{"formula": "t-Hf0.5Zr0.5O2:Al (P42/nmc) with 6.25% Al on the cation sublattice and 1.56% charge-compensating V_O on the O sublattice", "case": "epitaxial constraint: polar phase (111), biaxial strain +2%, orientation of lowest energy for this phase, 1 SQS, Hf15Zr15Al2O63", "xc": "LDA", "remark": "not checked against measurements; the tetragonal cell is distorted, and is tetragonal only on average", "smallest of the three pseudocubic lattice parameters [angstrom]": 5.029, "middle pseudocubic lattice parameter [angstrom]": 5.031, "long-axis lattice parameter of the pseudocubic cell [angstrom]": 5.153}
{"formula": "bcc Mo(110) / C11b Re2Al(103) junction", "case": "listed bottom to top, 6:2 surface-cell match, strain ≤ 2.8%, close-packed rows parallel", "xc": "r2SCAN + Landauer transport", "remark": "this method missed its lab check on sharp joins of pure metals; an idealized interface; it has moments that may be an artifact", "RA product [fΩ m²]": 1.80, "average probability that an electron coming from the lower Mo is reflected [%]": 72.8, "R̄ for electrons incident from the upper Re2Al [%]": 45.1, "Landauer conductance divided by cross-sectional area [×10¹⁵ S/m²]": 0.3280}